First-principles data

According to HSE06, a thin film exposing the (100) face of SrCuZnGe2 (strontium copper zinc germanide) (~9 Å thick, indexed on the ordered crystal's axes) has a workfunction of 3.83 eV. According to HSEsol, the (10-10) face of U-Hg compound UHg2 (P6/mmm, no. 191) (8.8 Å slab) has a workfunction of 4.50 eV. According to LDA, the (100) face of Ba-Sn-Bi compound Ba2SnBi2 (P4/mbm, no. 127) (16.8 Å slab) has a workfunction of 3.20 eV. According to rev-vdW-DF2, a thin film exposing the (10-10) face of Y3Sb2Te (~11 Å thick ({211} of the parent cubic lattice)) has a workfunction of 3.99 eV. At the PBEsol level, the (110) face of Ru3B (ruthenium boride) (Cmcm, no. 63) (5.3 Å slab) shows a workfunction of 4.51 eV. At the PBEsol level, the (11-20) face of Co-Ag-Cu compound Co2Ag2Cu (R3m, no. 160) (8.0 Å slab) shows a workfunction of 4.33 eV. According to PBEsol, the (100) surface of MnIr2Co (I-4m2) (3.6 Å film) has a workfunction of 4.79 eV. At the HSE06 level, the (101) face of W-Pt-Zn compound WPt5Zn4 (P4/mmm, no. 123) (5.5 Å slab) shows a workfunction of 4.80 eV. According to PBEsol, a thin film exposing the (010) face of manganese tetraboride (ca. 11 Å thick, outermost boron exchanged for carbon) has a workfunction of 5.63 eV. According to SG4, the (110) face of Sc4Ru3Si (scandium ruthenium silicide) (P4/mmm, no. 123) (4.6 Å slab) has a workfunction of 4.20 eV. At the r²SCAN+SOC level, a freestanding sheet of Zn2In2S5 (zinc indium sulfide) (R3m, no. 160) (1 ML) (remark: doubtful) shows a workfunction of 3.58 eV. According to HSE06, a (001) film of ZrTiSi (about 7 Å thick (on the ordered crystal's own axes), with Nb for the outermost Zr) has a workfunction of 4.09 eV. At the HSEsol level, the (100) face of Hf5N4 (hafnium nitride) (I4/m, no. 87) (10.6 Å slab) shows a workfunction of 2.76 eV. According to r²SCAN, the (100) face of ZrTiSi4 (zirconium titanium silicide) (Pmma, no. 51) (5.4 Å slab) has a workfunction of 4.37 eV. According to r²SCAN+rVV10, the (100) surface of Sc5Al3 (I4/mmm) (4.3 Å film) has a workfunction of 3.23 eV. According to r²SCAN, the (100) face of ScNbSi (scandium niobium silicide) (P4/nmm, no. 129) (9.6 Å slab) has a workfunction of 3.73 eV.